trigonal ordered GaSe0.75S0.25 (P3m1, no. 156); r2SCAN+D3(BJ); ΔE_f: -0.71 eV per atom